First-principles data

formula; symmetry; method; theoretical energy band gap [eV]
Ti6Pt7Al16; Fm-3m; r2SCAN; 0.0